Calculated properties

With HSE06-D3(BJ)//r2SCAN+rVV10 with a CCSD(T) cluster correction, we obtain for the etch step (*Si)(*SiH)2SiH + H2(g) → (*SiH)2SiH2 + *SiH (H2 breaking the Si-Si back bond) on slab of Si(110) whose top-layer atoms are each capped with one H (in-plane cell area of 1.25 nm²) (remark: not checked against measurements) an adsorption energy before reaction (negative if bound) of -0.05 eV and a reaction energy (from the separated reactants to the product) of 0.42 eV.